Computed values

- fcc Cu Σ11 (113)[1-10] symmetric tilt GB with Mg at the boundary, substitutional at Cu site, 3.14 solute atoms/nm²: LAK + Landauer transport (remark: the same calculation in r2SCAN missed its lab check on pure metals' clean boundaries; may not be converged) specific resistance added to the clean boundary's 0.0274 fΩ m², specific resistance 0.0945 fΩ m², mean electron reflection probability 9.65 %, Landauer conductance per area 1.022 ×10¹⁵ S/m²
- B-doped Σ5 (001) twist grain boundary of fcc Rh, at interstitial sites, 1.38 atoms nm⁻² of solute: r²SCAN + Landauer transport (remark: this method missed its lab check on pure metals' clean boundaries; the solute changed the boundary's structure; may not be converged) specific resistance added to the clean boundary's -0.001 fΩ m², specific resistance 0.397 fΩ m², mean electron reflection probability 48.6 %, Landauer conductance per area 1.224 ×10¹⁵ S/m²
- symmetric Σ5 [001] tilt grain boundary on the (310) plane of CsCl-type RuAl containing Ta in place of Ru, 3.55 solute atoms/nm²: PBEsol + Landauer transport (remark: the same calculation in r2SCAN missed its lab check on pure metals' clean boundaries; may not be converged) specific resistance added to the clean boundary's 0.59 fΩ m², specific resistance 2.84 fΩ m², mean electron reflection probability 78.8 %, Landauer conductance per area 0.2777 ×10¹⁵ S/m²
- interstitial C at the asymmetric 48.9° Σ51 (1 -4 0)/(-10 -2 7) grain boundary in bcc Mo, site at rank 77 of 123 in descending stability according to a machine-learned interatomic potential, solute atoms per area 0.81 nm⁻²: LAK + Landauer transport (remark: the same calculation in r2SCAN missed its lab check on pure metals' clean boundaries) specific resistance added to the clean boundary's 0.057 fΩ m², specific resistance 1.12 fΩ m², mean electron reflection probability (incident from the (1 -4 0) grain) 57.7 %, mean electron reflection probability (incident from the (-10 -2 7) grain) 55.7 %, Landauer conductance per area 0.5052 ×10¹⁵ S/m²
- O at the asymmetric 86° grain boundary (8 -9 1 5)/(4 -3 -1 -15) in hcp Ru, lowest arrangement found, 3.86 solute atoms per nm²: LAK + Landauer transport (remark: the same calculation in r2SCAN missed its lab check on pure metals' clean boundaries; the solute changed the boundary's structure; a lower structure may exist) specific resistance added to the clean boundary's 0.098 fΩ m², specific resistance 0.920 fΩ m², mean electron reflection probability (incident from the (8 -9 1 5) grain) 57.4 %, mean electron reflection probability (incident from the (4 -3 -1 -15) grain) 63.0 %, Landauer conductance per area 0.6544 ×10¹⁵ S/m²
- symmetric Σ5 [001] tilt grain boundary on the (310) plane of CsCl-type NiAl containing Ru in place of Ni, 1.29 solute atoms/nm²: PBEsol + Landauer transport (remark: the same calculation in r2SCAN missed its lab check on pure metals' clean boundaries; may not be converged) specific resistance added to the clean boundary's 0.023 fΩ m², specific resistance 0.579 fΩ m², mean electron reflection probability 36.8 %, Landauer conductance per area 0.6360 ×10¹⁵ S/m²